Calculated properties

- YSc4 (C2/m), neutral Y-on-Sc antisite, 30-atom cell: HSE06 density of states within about 0.4 eV of the Fermi level 1.421 states/eV per atom